DFT results

[transition-state theory on r2SCAN+rVV10] clean W(110), reaction CH3S* → CH3* + S* at a full inhibitor layer of methanethiol (bound by MeSH → CH3S* + ½ H2; 8.1 per nm²), simulation cell cross-section 1.48 nm² (remark: this method missed its lab check on layers' densities and losses; a higher saddle may lie on the way; other bonds change too; the products may lie far above their lowest places): log10 of the rate constant of the reverse reaction in s⁻¹ at 250 °C = 6.9